Computed values

| Formula | Case | Method | Remark | Intensity-weighted mean harmonic frequency [cm⁻¹] | Harmonic frequency with H replaced by D [cm⁻¹] |
|---|---|---|---|---|---|
| α-cristobalite SiO2(101) with 4.9 single silanols per nm² | band of the O-H stretch of weakly hydrogen-bonded OH bonded to Si (the higher in wavenumber of 2 such; 3 modes per cell) at the reacting site before the step O-H* + RuCpEt(CO)2 → O-Ru(C5H5)(CO)2* + C2H6, 1.6 nm² cell | r2SCAN+rVV10 | such values missed their lab check in r2SCAN+rVV10 | 3773 | 2747 |